Formula	Case	Method	Remark	Transition level above valence band of InP (0/-1) [eV]
H interstitial adjacent to the In-terminated InP(001)/Al₂O₃ interface	6.1 Å into the InP from interface 2, the lower cation-terminated (001) face of InP against Al2O3, bonded to 1 P at charge +1, bonded to 1 In at charge -1	HISS	one site in one model; a metastable level in HSE06; its depth differs with its charge; the same calculation in HSE06 missed its lab check	1.26